DFT results

| Compound | Space group | Case | Theory | Result |
|---|---|---|---|---|
| V5Ir | Cmmm | - | r2SCAN meta-GGA | formation enthalpy -0.4 eV/atom |
| NbTa2Mo | Fm-3m | on the lattice of NbW2Mo | rev-vdW-DF2 | near-Fermi-level density of states (DOS, window half-width ≈ 0.2 eV) 1.015 states/eV per atom; Fermi velocity averaged over the Fermi surface 6.303 10⁵ m/s |